First-principles data

Crystal	Symmetry	Theory	Heat of formation [eV per atom]
SrPdSb3	I4mm	DFT-r2SCAN	-0.55